Calculated properties

Compound; Symmetry; Case; Functional; Energy relative to the unstrained cell [meV/atom]; Mean in-plane stress, positive in tension [GPa]
InN2Y; #11; +3% biaxial strain in the (010) plane, other dimensions held; r2SCAN meta-GGA; 27.42; 10.05